DFT results

[RPA@r²SCAN] V2MoRuCN in C2, No. 5: mixing energy relative to Mo3RuCN and V3RuCN in the Imm2 structure = -11.61 meV/atom
[HISS+SOC] NbV2 in Fd-3m, neutral H interstitial, 24-atom cell: density of states within about 0.4 eV of the Fermi energy = 0.875 states/eV per atom